With r2SCAN+rVV10, we obtain for a gain peak (mostly the O-H stretch of weakly hydrogen-bonded OH bonded to Si; the lower in wavenumber of 2 such) in the infrared difference spectrum (after less before, reacting groups only, field normal to the surface, 20 cm-1 line width) of the step Ta-O-H* + HfCl4 → Ta-O-HfCl3* + HCl (earlier: TaCl5 binds at O-H and loses Cl as HCl, then H2O replaces the grafted group's Cl with OH, releasing HCl (four times)) on (101) surface of α-cristobalite SiO2 with 4.9 Q³ silanols/nm² (1.6 nm² surface cell) (remark: such values missed their lab check in r2SCAN+rVV10; the product may have lower forms) a vibrational frequency in the harmonic approximation of 3705 cm⁻¹.